{"formula": "Cs4PmAc3S8", "sg": "R-3m", "xc": "r²SCAN+rVV10", "effective mass of electrons in the (001) plane [m_0]": 0.58, "c-axis electron effective mass [m_0]": 0.65}
{"formula": "RbCoSbCl6", "sg": "P312", "xc": "r²SCAN+U+rVV10", "effective mass of electrons in the (001) plane [m_0]": 19}
{"formula": "RbGdSe2", "sg": "P63/mmc", "xc": "r²SCAN+rVV10", "effective mass of electrons in the (001) plane [m_0]": 0.63, "c-axis electron effective mass [m_0]": 0.77}
{"formula": "Ba3AlAs3", "sg": "Pnma", "xc": "r²SCAN+rVV10", "m_e*[010] [m_0]": 0.19, "conduction-band effective mass along a [m_0]": 0.75, "c-axis electron effective mass [m_0]": 0.94}
{"formula": "C7H9AuN4S2", "sg": "P-1", "xc": "r²SCAN+rVV10", "conduction-band effective mass at 4° to the b direction [m_0]": 0.72, "conduction-band effective mass at 5° from the a axis [m_0]": 10, "electron effective mass at 3° from c* [m_0]": 29}
{"formula": "Sr2ErCu2GaO7", "sg": "Ima2", "xc": "r2SCAN", "c-axis electron effective mass [m_0]": 0.72, "m_e*[010] [m_0]": 0.72, "conduction-band effective mass along a [m_0]": 44}
{"formula": "Ba2CuPuO6", "sg": "I4/m", "xc": "r2SCAN", "effective mass of electrons in the (001) plane [m_0]": 6.9}
{"formula": "C26H20B2Br2N4O4", "sg": "P-1", "xc": "r²SCAN+rVV10", "conduction-band effective mass along a [m_0]": 3.3}